polar Pca2₁ Hf0.75Zr0.25O2 containing Sc on 12.5% of cation sites together with compensating O-site vacancies on 3.12% of O sites, no applied stress, random alloy modelled by one Hf21Zr7Sc4O62 SQS, single-domain, axis convention: 1 the longest axis, 3 parallel to P on the fluorite-referenced branch; HSE06 (remark: not checked against measurements); piezoelectric constant d31 -0.2 pm/V; piezoelectric constant d32 -2.6 pm/V; piezoelectric constant d15 -0.3 pm/V; piezoelectric constant d24 7.8 pm/V
wurtzite Al0.67Sc0.33N co-doped with Ca (8.33% of cation sites) and Ti (8.33% of cation sites), single-domain, fully relaxed Al24Sc16Ti4Ca4N48 supercell, one special quasi-random structure; PBEsol (remark: the same calculation in r2SCAN+rVV10 missed its lab check; uncertain, as one strain is very soft); piezoelectric constant d31 -26.3 pm/V; piezoelectric constant d15 -2.1 pm/V